DFT results

Compound & Symmetry & Functional & Volume [Å^3/atom] \\
\hline
barium gold arsenide BaAu$_{2}$As$_{2}$ & P2$_{1}$/m & r2SCAN & 23.2 \\